Calculated properties

TaPt₂ in Immm was studied in PBEsol, where its bulk modulus B0 equals 284 GPa.

Within PBEsol, AgIn₄AlSe₈ in P4̄2m is found to have a bulk modulus B0 of 30 GPa.

MgGa2SeS2Te in P1 was studied in PBEsol, where its bulk modulus B0 equals 37 GPa.

La2Rh4ZnIn5 in Cmmm was studied in PBEsol, where its bulk modulus B0 equals 109 GPa.

Within PET-MAD-S 1.6 (machine-learned potential), SrTiPt2In in I-4m2 is found to have a bulk modulus B0 of 95 GPa.

TaW₂B₆ in R3̄m was studied in HSE06, where its bulk modulus B0 equals 330 GPa.

Within PET-OMAD-S (machine-learned potential), Al6P5As in Pmm2 is found to have a bulk modulus B0 of 80 GPa.

HfTiC₂ in Pmmn was studied in HSE06, where its bulk modulus B0 equals 257 GPa.

La₂Cu₂Sn in Cmmm was studied in PET-OMat-S (machine-learned potential), where its bulk modulus B0 equals 58 GPa.

BaSr₃Ni₄Si₄ in I4mm was studied in PBEsol, where its bulk modulus B0 equals 28 GPa.

LiIn₄F₅ in I4/m was studied in SevenNet-0+D3(BJ) (machine-learned potential), where its bulk modulus B0 equals 41 GPa.

Sc₃AgZn₃Si₂ in P6̄2m was studied in PBEsol, where its bulk modulus B0 equals 108 GPa.

LaYO2BrI in Imm2 was studied in SevenNet-l3i5+D3(BJ) (machine-learned potential), where its bulk modulus B0 equals 30 GPa.

Within r²SCAN, RuPtP in F4̄3m is found to have a bulk modulus B0 of 255 GPa.

GaAlP₂ in P2/m was studied in r²SCAN, where its bulk modulus B0 equals 81 GPa.

Within SevenNet-0 (machine-learned potential), Cu₂CoBr₄ in I4̄2m is found to have a bulk modulus B0 of 22 GPa.